DFT results

Q: What does r2SCAN meta-GGA give for Ti2PuLi3Se6 (C2/m)?
A: The net moment is 0.58 μB/atom.

Task: estimate the r2SCAN meta-GGA result for IrLa2O5 (I4/m).
Answer: energy of formation -2.67 eV/atom